Calculated properties

Crystal & Functional & E$_{rel}$ (start = 0) [eV] \\
\hline
Si: silicon with 2 B, 1 F and 1 H added, and 1 Si removed, in charge state −1, structure b8de82 & PBEsol & 0.43 \\